crystal	space group	theory	remark	result
ordered AlP$_{0.625}$Sb$_{0.375}$	Amm2, no. 38	LDA	doubtful: it includes the strain energy of another functional's geometry	ΔH$_{f}$ -0.37 eV/atom
Hf2TiCr3C2	P3m1	PET-OMat-S (machine-learned potential)	without LO-TO splitting	highest optical phonon frequency at Γ 629 cm⁻¹